GFN1-xTB (tight binding) predicts that 3C-SiC (F-43m) (+1.5% uniaxial strain along [110], other dimensions held) has a computed bandgap energy of 1.87 eV. In the lab, unstrained SiC (3C, F-43m) shows a band gap of 2.36 eV (298 K). PBEsol gives SrC₂N₂Se₂ (#15) (-3.6% axial strain in the [001] direction) a computed bandgap energy of 3.06 eV. PBEsol gives RuCoSi₂ (#4) (-3% equibiaxial strain in (001), other strain components zero) a computed bandgap energy of 0.00 eV. HSE06@PBE predicts that MgZn₂Se₃ (#44) (+1.5% axial strain in the [001] direction) has a computed bandgap energy of 2.63 eV. r²SCAN+D3(BJ) predicts that diindium pentatelluride (#87) has a computed bandgap energy of 1.02 eV. RPBE predicts that ZrTiGe₂Si₂ (#3) (+1% isotropic strain within the (001) plane) has a computed bandgap energy of 0.00 eV. HSE06 predicts that GeSi2O6 (C2) (+1.2% biaxial strain in the (001) plane) has a computed bandgap energy of 6.69 eV. PBEsol predicts that YGa4AlN6 (Cm) has a computed bandgap energy of 1.94 eV. HSE06 gives zinc blende gallium(III) nitride (#216) a computed bandgap energy of 3.05 eV. Measurements on it find a band gap of 3.3 eV (cubic). optB86b-vdW predicts that FeGeSi (#65) (-3% isotropic strain within the (001) plane) has a computed bandgap energy of 0.00 eV. HSE06@PBE predicts that GaAl₃As₄ (#6) (strained +0.75% in shear between [001] and [100]) has a computed bandgap energy of 1.75 eV. Measurements on unstrained Ga0.25Al0.75As (alloy, F-43m) find a band gap of 2.0 eV (300 K, indirect, Schottky barrier photoresponse). PBE0@PBE predicts that h-boron nitride (#194) (-2.4% axial strain in the [0001] direction) has a computed bandgap energy of 5.33 eV. Experiment gives unstrained BN (hexagonal, P63/mmc) a band gap of 6.4 eV (approximate). HSE06 gives ZnHgSeTe (R3m) a computed bandgap energy of 0.28 eV. LDA predicts that θ-CuGa₂ (+3% isotropic strain within the (001) plane) has a computed bandgap energy of 0.00 eV. RPBE predicts that Rb₃MoI₆ (#225) (P = 15 GPa) has a computed bandgap energy of 0.50 eV. HSE06@PBE predicts that HfGeSi₂O₈ (#44) (+1% isotropic strain within the (001) plane) has a computed bandgap energy of 4.51 eV. PBEsol predicts that K₃FeF₆ (#225) has a computed bandgap energy of 1.48 eV. PBE predicts that caesium hexafluorosilicate (#225) has a computed bandgap energy of 6.86 eV. HSE03 predicts that K₃Ag₃Bi₂ (#187) has a computed bandgap energy of 0.00 eV. HSE06@PBE gives CdB₂HfO₆ (#148) (+0.8% isotropic strain within the (0001) plane) a computed bandgap energy of 5.68 eV. HSE06 predicts that tantalum(IV) iodide (#124) has a computed bandgap energy of 0.00 eV. PBE0 gives LaScAl2O6 (P4/mmm) a computed bandgap energy of 4.12 eV. LDA predicts that SnGeO₂ (#129) (-0.8% isotropic strain within the (001) plane) has a computed bandgap energy of 0.43 eV. r²SCAN gives TlIn₂P₃ (#156) (+4.5% axial strain in the [11̄00] direction) (remark: doubtful: so small a gap may close between the k-points) a computed bandgap energy of 0.02 eV.